DFT results

crystal; symmetry; case; functional; remark; result
Pd3Cu3Sn2; Pmmm; -; PET-OMat-S (machine-learned potential); -; atomic volume 15.5 Å³ per atom
Ba3RuCu2O9; P-3m1; neutral vacant Cu site (VCu), 30-atom cell; r²SCAN+rVV10; doubtful: the cells may be in different spin or electronic states, so their differences needn't come from the stated change; "spin polarisation of the electronic states near the Fermi level 54.35 %; total spin moment per cell 2.728 μ_B"